DFT results

## CH3|Si5|H at −2% strain with 9×10¹² electrons per cm²
LDA (rigid bands) results
Stark shift ΔE_g: -31 meV
capacitance-equivalent thickness (CET): 1.78 nm

## Pd3CdH2 (palladium cadmium hydride) (Cmmm, No. 65)
r²SCAN results
mass density: 10.39 g/cm3
E_compound − E_competing phases: 54 meV per atom
cohesive energy: 3.21 eV atom⁻¹
DOS at the Fermi level: 0.24 per eV per atom

## ZnTe (dopant: As, doping density: 10^20.1/cm³, growth: 1000 °C at anion share 0.1)
r2SCAN results
log10 p (cm^-3): 20.10
acceptor ionization energy: 0.0447 eV
log₁₀ of the concentration of compensating charges in cm⁻³: 16.51
thermodynamic supersaturation: -0.226 eV

## MgSnI4 (P-3m1)
r2SCAN+rVV10 results
V/N: 37.3 Å^3/atom